Calculated properties

MgPtRhTi [P-42m, No. 111]
functional: GGA-PBEsol
formation energy: -0.77 eV per atom

CoMnZn2(100) [I4/mmm, No. 139], 3.6 Å film
functional: GGA-PBEsol
WF: 4.26 eV

Fe2Ni7Pt2 [C2/m, No. 12]
functional: GGA-PBEsol
net magnetization: 0.95 Bohr magnetons per atom

ordered AlP0.5As0.5(11-20) [P-6m2, No. 187], 7.3 Å film
functional: MVS
DOS near EF (about ±0.2 eV): 0.153 states/eV per atom

Cu2Rh2Zn3(0001) [R-3m, No. 166], 6.0 Å film
functional: GGA-PBEsol
surface formation energy: 1.67 J m⁻²

Ge2O6Zr, (10-11) thin film, about 12 Å thick (on the ordered crystal's own axes)
functional: DFT-LDA
EA: 4.40 eV

F3KLi2 [I4/mmm, No. 139], neutral Li vacancy, 54-atom cell
functional: GGA-PBEsol
net spin magnetization integrated over the cell: 1 μB
maximum spin magnetic moment on a single atom: 0.104 μB

CsSbSn(110) [C2/m, No. 12], 8.4 Å film
functional: WC
ionization potential (IP): 3.49 eV

BaCaO6RuSr [F-43m, No. 216]
functional: GGA-PBEsol
remark: not the ground state; doubtful: the cell and its end members may not have kept one structure
excess enthalpy over a mechanical mixture of Fm-3m Ba2CaRuO6 and Fm-3m Sr2CaRuO6: 2.404 meV atom⁻¹

VO2, (110) film, about 13 Å thick
functional: r2SCAN meta-GGA
WF: 5.74 eV

Al4Ni3Pt [I4/mmm, No. 139], In substituting for Al, 1 in 16
functional: r2SCAN+SOC
remark: doubtful: it includes the strain energy of another functional's geometry
ΔE_sub: 1.55 eV

GaGeO3 [P-31m], Si substituting for Ga, 1 in 6
functional: DFT-LDA
ΔE_sub: -0.84 eV

Ga3Mg3Ru2 [P-62m, No. 189], neutral Ru vacancy, 24-atom cell
functional: HISS
DOS near EF (about ±0.4 eV): 0.329 states/eV per atom

Ru4Sc3V(110) [P4/mmm, No. 123], 6.6 Å film
functional: HSE06 hybrid DFT
DOS near EF (about ±0.2 eV): 0.631 states/eV per atom

IrO2 [P42/mnm], (101) surface, 12.9 Å film
functional: HSE06 hybrid DFT
DOS near EF (about ±0.2 eV): 0.344 states/eV per atom

Nb7Rh6 [R-3m, No. 166]
functional: DFT-LDA
DOS near EF (about ±0.4 eV): 0.911 states/eV per atom

CoPd2Sc4Zn(10-10) [R-3m, No. 166], 6.6 Å film
functional: r2SCAN meta-GGA
WF: 3.38 eV

ordered Au2Sn0.5Ge0.5Sb [Imma, No. 74]
functional: HSE06 hybrid DFT
volume per atom: 22.1 A^3/atom

ordered Ti3Te0.5Se0.5 [Pm-3, No. 200]
functional: DFT-LDA
remark: doubtful: it includes the strain energy of another functional's geometry
excess enthalpy over a mechanical mixture of Pm-3n Ti3Te and Pm-3n Ti3Se: 17.30 meV atom⁻¹

In6Ga2As5Sb3 [Cm], P substituting for Sb (site 2 of 3), 1 in 6
functional: HISS
calculated largest energy gap near the Fermi level: 0.684 eV
calculated HOMO-LUMO gap: 0.684 eV

FePtNi2 [Pm]
functional: r2SCAN+rVV10
calculated band gap Eg: 0.00 eV

RuZr4(100) [I4/m, No. 87], 11.7 Å film
functional: v2-sregTM
DOS near EF (about ±0.2 eV): 1.183 states/eV per atom

CuGaMn [P-62m, No. 189]
functional: HSE06 hybrid DFT
remark: doubtful: it includes the strain energy of another functional's geometry
formation energy: -0.13 eV per atom

LaMo2O8Rb [P4/nnc, No. 126], Ba substituting for Rb, 1 in 4
functional: GAM
ΔE_sub: -0.62 eV